Rb3La2DySe6 (rubidium lanthanum dysprosium selenide) in C2/m by r2SCAN+rVV10 => electron density of states mass 1.4 m_e, effective density of conduction states at 300 K 4.2e+19 per cm³, distance to the next conduction band 0.25 eV, hole mass 1.0 m_e, hole density of states mass 1.8 m_e, effective density of valence states at 300 K 6.1e+19 per cm³
intermetallic YAg2Sn in Pmmn by r²SCAN => reflectance (450 nm) 51 %, reflectance (550 nm) 54 %, reflectance (633 nm) 55 %, reflectance (650 nm) 55 %
Gd4B4O11F2 in C2/c by r²SCAN => calculated least direct gap 4.64 eV
ordered YTe0.5Se0.5 in P6_3/mmc by r2SCAN+rVV10 => absorption of a small sphere in water (400 to 700 nm) 34 μm²/μm³, absorption of a small sphere in water (700 to 1350 nm) 7.9 μm²/μm³
C18H14I2N2O2 in P-1 by r2SCAN+rVV10 => mean Bader charge (C) 0.15 e, mean Bader charge (H) 0.15 e, mean Bader charge (O) -1.24 e, mean Bader charge (N) -1.33 e, mean Bader charge (I) 0.12 e
omeiite (OsAs2) in Pnnm by r2SCAN + SOC => r2SCAN gap with the coupling 0.77 eV [observed: optical gap 0.9 eV (298 K, diffuse reflectance)]
TlGdSeS in R3m by r2SCAN+rVV10 => largest spin moment within a sphere 6.97 μB
rhodium oxyhydroxide (RhO(OH)) in Pmn2_1 by r²SCAN => volume 8.3 Å³ per atom
PdRh2Te2 in Ibam by r²SCAN => field gradient Vzz (Te) 11.4 ×10²¹ V/m², field gradient's asymmetry (Te) 0.82
intermetallic Sc5PtIn4 in P4/mmm by r²SCAN => calculated band gap with spin-orbit coupling 0.00 eV
BaSr3Ca12 in P4/mmm by r²SCAN => mean Bader charge (Ba) 0.62 e, mean Bader charge (Sr) 0.89 e, mean Bader charge (Ca) -0.27 e
intermetallic HfTiNiIr in F-43m by r²SCAN => calculated band gap 0.00 eV
intermetallic CaPd2Sn in P6_3/mmc by r²SCAN => states at Fermi level with spin-orbit coupling 0.52 per eV per atom
ThI2Br2 in C2/m by r2SCAN + SOC => r2SCAN gap with the coupling 2.88 eV
Zr3O2 in R-3c by r²SCAN => quadrupole coupling size (O) 0.877 MHz, highest NQR line (O) 0.263 MHz
Sr2Rh4GaSb3 (strontium rhodium gallium antimonide) in P-4m2 by r²SCAN => shear modulus 28.7 GPa, Young's modulus 78.8 GPa, Poisson ratio 0.37, density 8.00 g/cm³, hydrostatic bulk modulus 103 GPa, universal anisotropy index 1.1